Simulation summary

bare Ge(100) p(2×2) surface with tilted dimers, surface Ge atom (bonded to 3 Ge, and to O of the adsorbate; 0.4 Å below the adsorbate-free surface's top heavy atom) beside the adsorbed product of the step MeOH → OMe* + H* (MeOH dissociates at a bond to H), coverage = 0.78/nm2 by r²SCAN on r²SCAN+rVV10 geometries (remark: the product may have lower forms) → Bader effective charge of germanium in the ground state 0.65 e, Bader charge of Ge with the core hole (hole charge included) 0.43 e